First-principles data

* surface formed when 10.2 H atoms per nm² are added to clean Si(100) with p(2×2) dimer buckling, recoil ejection of H from the surface, PKA: outermost H with 1 H–Si bond to the surface, direction: outward normal, cell: 1.18 nm², temperature: 0 K: DFT-r2SCAN (remark: Bader's method divides the host's own bonds unreliably) mean Bader charge of the Si bonded to it (before the kick) 0.58 e